First-principles data

cubic LiScNiSi [F-43m], neutral lithium on the scandium site (Li_{Sc}), 32-site supercell, all Δμ = 0 relative to the elemental phases / HSE06 (remark: doubtful: it includes the strain energy of another functional's geometry) / defect formation enthalpy ΔHf: 1.75 eV
Ga2SbBi [P-4m2], neutral Bi vacancy, 32-atom cell, from the pure elements / r2SCAN+D3(BJ) (remark: doubtful: it includes the strain energy of another functional's geometry) / defect formation enthalpy ΔHf: 2.60 eV
trigonal SrMgZn2Ge2 [P-3m1], neutral magnesium on the germanium site (Mg_{Ge}), 24-site supercell, all Δμ = 0 relative to the elemental phases / HSE06 (remark: doubtful: it includes the strain energy of another functional's geometry) / defect formation enthalpy ΔHf: 1.73 eV
cubic LaOH [F-43m], neutral lithium at an interstitial site (Li_{i}), 24-site supercell, all Δμ = 0 relative to the elemental phases / r2SCAN / defect formation enthalpy ΔHf: 1.52 eV
ZrTiTa2Si8 [Amm2], neutral H interstitial, 36-atom cell, from the pure elements / r2SCAN / defect formation enthalpy ΔHf: 1.25 eV
Ti5NbC2N4 [P3m1], neutral C vacancy (site 1 of 2), 48-atom cell, from the pure elements / PET-OMat-S (machine-learned potential) / defect formation enthalpy ΔHf: 0.97 eV
trigonal Ni31Si12 [P321], neutral missing nickel atom (v_{Ni}) (site 2 of 8), in the silicon-rich limit, using a cell of 43 atoms / AM05 (remark: doubtful: it includes the strain energy of another functional's geometry) / defect formation enthalpy ΔHf: 0.78 eV
cubic MnCoPtAl [F-43m], neutral missing aluminum atom (v_{Al}), 32-site supercell, all Δμ = 0 relative to the elemental phases / SevenNet-0 (machine-learned potential) / defect formation enthalpy ΔHf: 2.64 eV
BaCaMn2O5 [P4/mmm], neutral Mn vacancy, 36-atom cell, from the pure elements / r2SCAN (remark: not the ground state; doubtful) / defect formation enthalpy ΔHf: 3.82 eV
orthorhombic WMoRu4Ir2 [Amm2], neutral missing iridium atom (v_{Ir}), 32-site supercell, all Δμ = 0 relative to the elemental phases / OFR2 (remark: doubtful: it includes the strain energy of another functional's geometry) / defect formation enthalpy ΔHf: 3.65 eV
Cu2Te [C2/m], neutral Te vacancy, 24-atom cell, Te-rich / optB88-vdW (remark: doubtful: it includes the strain energy of another functional's geometry) / defect formation enthalpy ΔHf: 1.35 eV
tetragonal TaFe2Ni9 [P4/mmm], neutral missing nickel atom (v_{Ni}) (site 3 of 4), 48-site supercell, all Δμ = 0 relative to the elemental phases / r2SCAN / defect formation enthalpy ΔHf: 1.86 eV
monoclinic GeSi13 [Cm], neutral germanium self-interstitial (Ge_{i}), in the germanium-rich limit, using a cell of 28 atoms / WC (remark: doubtful: it includes the strain energy of another functional's geometry) / defect formation enthalpy ΔHf: 3.40 eV
monoclinic ZrCu3 [C2/m], neutral copper on the zirconium site (Cu_{Zr}) (20-fold site), in the zirconium-rich limit, using a cell of 36 atoms / PBEsol / defect formation enthalpy ΔHf: 1.80 eV
rhombohedral Cd6HgSe7 [R3m], neutral mercury on the cadmium site (Hg_{Cd}) (site 3 of 6), 42-site supercell, all Δμ = 0 relative to the elemental phases / PBEsol / defect formation enthalpy ΔHf: 0.75 eV
hexagonal Mg3Hf3Zr [P63/m], neutral missing zirconium atom (v_{Zr}), 28-site supercell, all Δμ = 0 relative to the elemental phases / PBEsol / defect formation enthalpy ΔHf: 2.67 eV